r2SCAN gives a regular Ge–Ge bond carrying 2 additional H atoms, near the GeO2/Ge(001) interface (structural model 2) (in the germanium, 0.0 Å away from interface 1) (remark: one site in one model; shallow levels aren't counted; the defect moves or rebonds away from this site) an equilibrium charge state for any Fermi level position in the Ge gap of 0.00 e.
HISS predicts that a Ge dangling bond (backed by three Ge) with P in place of the Ge near the interface of HfO2 on Ge(001) (0.6 Å into the Ge from interface 2, the lower (001) face of Ge against HfO2) (remark: one site in one model; shallow levels aren't counted; includes a wider rearrangement of the stack) has an equilibrium charge state for any Fermi level position in the Ge gap of 0.00 e.